Simulation summary

Compound, Case, Method, Remark, Hf-177 isotropic HFCC [MHz], Dipolar ¹⁷⁷Hf hyperfine coupling constant T (A∥ = a_iso + 2T) [MHz]
m-HfO2, "defect pair of a C substitutional on O and a N substitutional on O, charge +2, spin 1/2, on the O site with 3 Hf at a mean 2.08 Å and the O site with 3 Hf at a mean 2.08 Å, about C1 symmetry, nucleus: Hf with 5 O at 2.05 to 2.15 Å, 1 N at 2.25 Å and 1 C at 2.27 Å, 2.27 Å from the atom with the most spin", DD-PBE0 on HSE06 geometries, "hardly checked against measurements for such a metal; the orbital term is left out, and may be large; the isotropic part lacks core polarization", -16.4, 15.5